First-principles data

| Crystal | Space group | Case | Method | Remark | Result |
|---|---|---|---|---|---|
| PtCoO2 | R-3m | Cu substituting for Pt, 1 in 7 | DFT (r2SCAN) | - | cell length a 2.814 Å; c-axis lattice parameter 17.77 Å; mean distance between the dopant and its 2 nearest neighbours 1.958 Å; atomic volume change ΔΩ/Ω$_0$ -0.672 % |
| Zn4HfSnO8 | P2/m | S substituting for O (next to 2 Sn and 2 Zn), 1 in 16 | DFT (r2SCAN) | - | calculated width of the largest electronic gap close to E$_F$ 1.980 eV; calculated gap between the highest occupied and lowest unoccupied levels 1.980 eV |
| SrTaNO2 | P4mm | S substituting for N, 1 in 6 | hybrid DFT (HSE06) | doubtful: it includes the strain energy of another functional's geometry | energy of substitution 0.50 eV |
| TiRh$_7$ | Fm-3m | substitutional Zr impurity at the Ti site, on 1 of 4 sublattice sites | DFT (LDA) | - | density of electronic states g(E) within roughly 0.4 eV on either side of the Fermi level 1.017 states/eV per atom |
| CdHg2Se3 | Cc | Zn substituting for Hg (site 2 of 2), 1 in 12 | DFT (r2SCAN) | - | cell length a 7.512 Å; b 13.02 Å; c-axis lattice parameter 7.521 Å; mean distance between the dopant and its 4 nearest neighbours 2.479 Å; atomic volume change ΔΩ/Ω$_0$ -1.464 % |
| UWC$_2$ | Pnma | (100) facet, film 11.2 angstroms in thickness | DFT (r2SCAN) | - | mean nearest-neighbour distance 2.141 Å; z$_{max}$ − z$_{min}$ of the slab's atomic positions 10.10 Å; separation of the closest pair of atoms 1.965 Å |
| Ti$_5$Pd$_3$ | P4/mmm | (110) facet, film 8.2 angstroms in thickness | hybrid DFT (HSE06) | - | calculated band-gap energy 0.00 eV |
| BaAu$_2$SnS$_4$ | I222 | (010) facet, film 3.8 angstroms in thickness | HISS | - | calculated minimum vertical band gap 3.566 eV |
| Ta$_8$Rh | I4/mmm | - | DFT (PBEsol) | - | density of electronic states g(E) within roughly 0.4 eV on either side of the Fermi level 0.896 states/eV per atom |
| MnPdCo$_5$Ni | Amm2 | - | DFT (PBEsol) | - | volume per atom 11.3 Å³ per atom |
| Co$_3$GaGe$_2$ | P6/mmm | - | DFT (r2SCAN) | - | density of electronic states g(E) within roughly 0.4 eV on either side of the Fermi level 0.623 states/eV per atom; spin polarization near E$_F$ -53.48 %; maximum atom-resolved spin moment 0.395 μB |
| AgCd$_2$AlSe$_4$ | I-42m | neutral vacant Se site, 32 atoms per supercell, pure elements as reference | DFT (r2SCAN) | - | formation enthalpy 2.95 eV |
| Ni$_2$InTe | Pbcm | - | DFT (LDA) | - | calculated band-gap energy 0.00 eV |
| VTaO4 | P21/c | (010) surface, 4.7 Å film | DFT (r2SCAN) | - | calculated band-gap energy 0.91 eV |
| CdGePAs | Cc | Se substituting for P, 1 in 8 | MS1 | - | calculated width of the largest electronic gap close to E$_F$ 0.407 eV; calculated gap between the highest occupied and lowest unoccupied levels 0.000 eV |
| Ca$_3$Pd | Pnma | (010) facet, film 9.6 angstroms in thickness | DFT (r2SCAN) | - | calculated band-gap energy 0.00 eV |
| BaEuH2Cl2 | Imma | - | hybrid DFT (HSE06) | - | volume per atom 21.4 Å³ per atom |
| LaAgS$_2$O$_8$ | P-3m1 | - | WC | - | volume per atom 14.8 Å³ per atom |
| CoPtNi$_2$ | P4/mmm | substitutional Fe impurity at the Ni site, Fe doping level: 12.5% | DFT (PBEsol) | - | density of electronic states g(E) within roughly 0.4 eV on either side of the Fermi level 1.258 states/eV per atom; spin polarization near E$_F$ -57.40 %; total spin moment per cell 16.46 μB; maximum atom-resolved spin moment 2.784 μB |
| KLi$_2$Sb | Pmmn | - | MACE-MPA-0 (machine-learned potential) | - | polycrystalline shear modulus in the Voigt-Reuss-Hill approximation 11.43 GPa; polycrystalline Young's modulus (Hill) 28.29 GPa; maximum zone-centre phonon frequency ω$_{max}$ of the modelled cell 378.8 cm-1; Poisson's ratio (Hill) 0.238; polycrystalline longitudinal sound velocity 3.568 km/s; v$_t$ (polycrystal) 2.093 km/s |
| MgAg$_2$GeO$_4$ | I-4 | (100) facet, film 10.0 angstroms in thickness | MACE-MPA-0 (machine-learned potential) | - | E$_{surf}$ 0.80 J/m² |
| La$_4$In$_3$GaO$_{12}$ | P-1 | - | DFT (PBEsol) | - | mixing energy relative to LaInO$_3$ and LaGaO$_3$ in the Pnma structure 15.27 meV atom⁻¹ |
| MgMnRhPt | - | (110) film, about 9 Å thick, with Cd for the outermost Mg | WC | - | density of electronic states g(E) within roughly 0.2 eV on either side of the Fermi level 0.707 states/eV per atom; spin polarization near E$_F$ 36.70 %; maximum atom-resolved spin moment 4.032 μB |
| LaCoSb2 | P4/nmm | (100) surface, 6.5 Å film | DFT (r2SCAN) | - | mean nearest-neighbour distance 2.827 Å; z$_{max}$ − z$_{min}$ of the slab's atomic positions 4.768 Å; separation of the closest pair of atoms 2.511 Å |
| Hf$_8$Al | I4/mmm | - | DFT (PBEsol) | - | calculated band-gap energy 0.00 eV |
| CdZnO$_2$ | Pna2$_1$ | - | hybrid DFT (HSE06) | - | calculated minimum vertical band gap 1.613 eV |
| HgZn3S3Se | R3m | - | PET-MAD-S 1.6+D3(BJ) (machine-learned potential) | - | polycrystalline shear modulus in the Voigt-Reuss-Hill approximation 25.87 GPa; polycrystalline Young's modulus (Hill) 68.88 GPa; elastic stiffness constant C$_{11}$ 104.8 GPa; elastic stiffness constant C$_{12}$ 48.02 GPa; elastic stiffness constant C$_{13}$ 44.62 GPa; elastic stiffness constant C$_{33}$ 130.4 GPa |
| PbSn$_2$SSe$_2$ | I4/mmm | neutral vacant S site, 30 atoms per supercell, pure elements as reference | DFT (PBEsol) | - | formation enthalpy 2.18 eV |
| NiSe$_2$ | I4$_1$/amd | (001) facet, film 9.7 angstroms in thickness | SOGGA | doubtful: it includes the strain energy of another functional's geometry | E$_{surf}$ 0.49 J/m² |
| SrCaSn | P31m | neutral vacant Sn site (next to 6 Ca and 3 Sr), supercell size: 27 atoms | HSE12s | doubtful: a hybrid seldom loses a moment, so this one has probably kept a false state from its start | total spin moment per cell 0.000 μB; maximum atom-resolved spin moment 0.000 μB |
| BaAu$_2$SiS$_3$Se | P1 | substitutional P impurity at the S site (site 3 of 3), P doping level: 8.33% | optB88-vdW | - | calculated width of the largest electronic gap close to E$_F$ 0.835 eV; calculated gap between the highest occupied and lowest unoccupied levels 0.000 eV |
| Hg$_2$ZnSeTe$_2$ | P3m1 | neutral Se antisite on the Hg site (next to 4 Te), supercell size: 24 atoms | DFT (r2SCAN) | - | mean radial shift ⟨Δr⟩ of the defect's first neighbours (negative if inward) 0.022 Å; largest displacement magnitude among host-lattice atoms 0.772 Å |